| Formula | Symmetry | Case | Functional | Remark | Result |
|---|---|---|---|---|---|
| ZrMoN2 | P31m, trigonal | point defect Zr_{Mo}[0] (6-fold site), 36-atom simulation cell | rVV10 | - | calculated energy gap between occupied and unoccupied states 0.000 eV |
| TiMnO4 | P2/c, monoclinic | point defect V_{Ti}[0], 24-atom simulation cell | BEEF-vdW | not the ground state | calculated energy gap between occupied and unoccupied states 0.000 eV |
| In5Ga3As8 | P3m1, trigonal | point defect Fe_{Ga}, on 1 of 6 sublattice sites | HSE06 | doubtful: the moment doesn't fit the electron count, so bands are partly filled on this k-mesh | calculated energy gap between occupied and unoccupied states 0.000 eV; total spin magnetic moment of the cell 4.5 Bohr magnetons; max. atomic spin moment m_s 3.741 Bohr magnetons |
| Sc3IrO6 | R-3, rhombohedral | point defect V_{Ir}[0] (site 2 of 2), 40-atom simulation cell | PBEsol | - | calculated energy gap between occupied and unoccupied states 0.000 eV |
| SnGeSe2 | Cm, monoclinic | - | HISS+SOC | doubtful: the k-points may have missed a band edge, or a crossing of bands | calculated energy gap between occupied and unoccupied states 0.161 eV |
| Cd3InAlO6 | R3m, rhombohedral | point defect V_{O}[0] (site 2 of 6), 33-atom simulation cell | r²SCAN+D3(BJ) | - | calculated energy gap between occupied and unoccupied states 0.000 eV |
| Y2Sc3AlN6 | Pm, monoclinic | - | PBEsol | - | calculated energy gap between occupied and unoccupied states 0.033 eV |
| NaMnBi | P4/nmm, tetragonal | point defect Mn_{i}[0], 24-atom simulation cell | PBEsol | doubtful: the moment doesn't fit the electron count, so bands are partly filled on this k-mesh | calculated energy gap between occupied and unoccupied states 0.000 eV |